According to r2SCAN, CaYGa₃ in Cmcm has an average Bader volume per Ca atom of 15.7 Å^3, an average Bader volume per Y atom of 17.4 Å^3 and an average Bader volume per Ga atom of 27.1 Å^3. According to r2SCAN+U, CsCoRe₂O₈ in C2/m has a m_e* of 3.70 m_e. According to r2SCAN, SrBiRuO6 in P-31c has an asymptotic Curie temperature of -310 K. At the r2SCAN level, Ti₃Cu₂Ga in P4/mmm shows a K_0 of 131 GPa. At the r2SCAN level, Nb₅Ru₆Pd in Immm shows a DOS at E_F of 0.72 per eV per atom. According to r2SCAN, Ag₃PdBr₂Cl₆ in C2/m has a net magnetization of 0.0 Bohr magnetons per atom. At the r2SCAN level, Sc₆RhAu₅ in Cmmm shows a Sc 3d PDOS at E_F (states/eV/Sc atom) of 0.69, a Rh 4d PDOS at E_F (states/eV/Rh atom) of 0.33 and an Au 5d PDOS at E_F (states/eV/Au atom) of 0.095. According to r2SCAN, RuRh₃ in P4/mmm has a hyperbolic window width of 0.00 eV and a mean imaginary dielectric constant ε₂ due to interband transitions at wavelengths of 800 to 2500 nm of 83. According to r2SCAN, CaRuN3 in P2/m has a mean Bader effective charge Q_B of Ca of 1.49 e, a mean Bader effective charge Q_B of Ru of 0.90 e and a mean Bader effective charge Q_B of N of -0.80 e. At the r2SCAN level, TiMnGaC in P3̄m1 shows a K_0 of 150 GPa. At the r2SCAN level, Fe₂PdAu in P4/mmm shows a nearest-neighbour Fe–Fe distance of 2.71 angstrom and a shortest Pd–Au bond length of 2.71 angstrom. According to r2SCAN+rVV10, Zn₅Te₄Se in P3m1 has a K/G of 2.16, a compressional wave velocity of 3.95 km/s, a shear-wave speed c_s of 2.11 km/s, a Debye sound velocity v_D of 2.36 km/s, a characteristic Debye temperature Θ of 234 K and a minimal lattice thermal conductivity (k_min) of 0.51 W m-1 K-1. According to r2SCAN, WPt₁₂In₃ in P4/mmm has a DOS at E_F of 0.50 per eV per atom. At the r2SCAN+rVV10 level, In₂Te₂S in I4₁md (remark: elastically unstable) shows a D_calc of 4.32 g/cm^3. According to r2SCAN+rVV10, NaSrInBr₆ in P3̄1c has a Br-site V_zz of 24.6 ×10²¹ V/m², a η of the EFG at Br of 0.53, an abs(C_Q) for Br of 183 MHz and a highest NQR transition frequency for Br of 95.8 MHz. According to r2SCAN + spin-orbit coupling, ZrFe₄Pd in F4̄3m has a μ_orb of Zr (spins ∥ a) of -0.016 μB, a μ_orb of Fe (spins ∥ a) of 0.041 μB and a μ_orb of Pd (spins ∥ a) of 0.047 μB. At the r2SCAN+rVV10 level, K₄MnAs₂S₈ in P2/c shows an occupation n_4p per As atom of 2.8, an occupation n_3p per S atom of 4.8 and a mean energy of the filled sulfur 3p states measured from the valence band edge of -2.34 eV. At the r2SCAN level, AlW4S8 in F-43m shows a N(E_F) with SOC of 0.56 per eV per atom and a cohesive energy including spin-orbit coupling of 5.26 eV atom⁻¹. According to r2SCAN, Y2Pt6ZnB in R-3m has an optical dielectric constant (real part, 633 nm) of 4.4 and an ε_2 at 633 nm of 23. According to r2SCAN, Ti4NiSb2 in I4/mcm has an average Bader volume per Ti atom of 12.0 Å^3, an average Bader volume per Ni atom of 17.4 Å^3 and an average Bader volume per Sb atom of 32.1 Å^3. According to r2SCAN, Sr2IrSn6 in Amm2 has a plasma energy ħω_p of 3.98 eV, an rms band velocity at the Fermi level of 5.94 ×10⁵ m/s, a resistivity–mean free path product (ρλ) of 20.5 ×10⁻¹⁶ Ω m², a min. plasma freq. of 1.62 eV, a maximum plasma frequency of 4.78 eV and a ρλ product along the best axis of 14.3 ×10⁻¹⁶ Ω m². At the r2SCAN level, HfTi₃O₈ in P1̄ shows an elastic stiffness C24 of 54.1 GPa, an elastic stiffness C25 of 20.8 GPa, an elastic stiffness C26 of -32.7 GPa, an elastic stiffness C34 of 12.0 GPa, an elastic stiffness C35 of -16.1 GPa and an elastic stiffness C36 of 19.0 GPa. According to r2SCAN, CaPd₄Au₈ in I4/mmm has a calculated electronic band gap of 0.0 eV. At the r2SCAN level, YB3O6 in Pca21 shows a m_h* (∥ c) of 3.2 m_e, an effective mass of holes in the b direction of 5.4 m_e and a m*_h,a of 9.9 m_e.